{"formula": "Hf3Ni2Zn", "sg": "P4/mmm", "xc": "PET-OMat-S (machine-learned potential)", "volume per atom [A^3/atom]": 16.6}
{"formula": "Ta₅W₃", "sg": "#123", "case": "(1 1 0) slab, 11.4 Å slab", "xc": "SevenNet-l3i5 (machine-learned potential)", "surface formation energy [J/m^2]": 2.40}
{"formula": "Ti6Ni7", "sg": "R-3m", "case": "neutral Ni vacancy (6-fold site), 52-atom cell, Ti-rich", "xc": "r2SCAN", "ΔEf [eV]": 1.74}
{"formula": "ZrAsS", "sg": "C2/m", "case": "neutral Zr vacancy, 30-atom cell, from the pure elements", "xc": "rMS-RPBEl", "remark": "doubtful: it includes the strain energy of another functional's geometry", "ΔEf [eV]": 5.99}
{"formula": "K₂TaSnO₆", "sg": "#225", "xc": "r²SCAN+D3(BJ)+SOC", "density of states within about 0.4 eV of the Fermi energy [states/eV per atom]": 0.500}
{"formula": "Ga₇P₄As₃", "sg": "#8", "case": "mercury substituting for gallium (site 7 of 7), 1 out of 14", "xc": "optB86b-vdW", "remark": "doubtful: it includes the strain energy of another functional's geometry", "energy of substitution [eV]": 1.80}
{"formula": "CmO", "sg": "#225", "xc": "PBEsol", "remark": "not the ground state; doubtful", "density of states within about 0.4 eV of the Fermi energy [states/eV per atom]": 0.543, "spin polarisation in the vicinity of the Fermi level [%]": -53.96}
{"formula": "Pd₃Au₄Cu", "sg": "#12", "case": "(0 1 0) slab, 6.0 Å slab", "xc": "LDA", "remark": "doubtful: the k-mesh, or the interpolation on it, may be too coarse", "E_vac − EF [eV]": 5.55}
{"formula": "Au3TaSe4", "sg": "P-43m", "xc": "EV93", "calculated E_gap [eV]": 0.74}
{"formula": "ScCuSe₂", "sg": "#156", "xc": "r2SCAN", "a-axis length [Å]": 3.916, "cell length c [Å]": 6.297}
{"formula": "MnSe", "sg": "#194", "case": "(112̄0) slab, 5.6 Å slab", "xc": "PBEsol", "remark": "not the ground state", "density of states within about 0.4 eV of the Fermi energy [states/eV per atom]": 0.808, "spin polarisation in the vicinity of the Fermi level [%]": -2.36, "largest local magnetic moment (spin contribution) [Bohr magnetons]": 3.687}
{"formula": "CoPt₄", "case": "(101̄1)-oriented film, ~7 Å slab cut parallel to {733} of the cubic parent structure, with Ir occupying the outermost Pt sites", "xc": "HSE06", "density of states within about 0.2 eV of the Fermi energy [states/eV per atom]": 0.513, "spin polarisation in the vicinity of the Fermi level [%]": -18.13, "largest local magnetic moment (spin contribution) [Bohr magnetons]": 2.376}
{"formula": "CoC₄N₂H₄Cl₂", "case": "neutral missing carbon atom in a sheet, simulation box of 26 atoms", "xc": "HSEsol", "remark": "doubtful", "VBM depth below vacuum [eV]": 6.21}
{"formula": "Hf₃RhCu₂", "sg": "#123", "case": "(1 0 1) slab, 9.2 Å slab", "xc": "PBEsol", "density of states within about 0.2 eV of the Fermi energy [states/eV per atom]": 1.056}
{"formula": "LiLa₂FeO₆", "sg": "#148", "case": "lutetium substituting for lanthanum, 25% Lu substitution", "xc": "TPSS", "remark": "not the ground state", "net spin magnetisation per cell [Bohr magnetons]": 6, "largest local magnetic moment (spin contribution) [Bohr magnetons]": 2.313}
{"formula": "VWGeSi₃", "sg": "#99", "case": "(1 1 0) slab, 4.5 Å slab", "xc": "LDA", "remark": "doubtful: it includes the strain energy of another functional's geometry", "surface formation energy [J/m^2]": 2.22}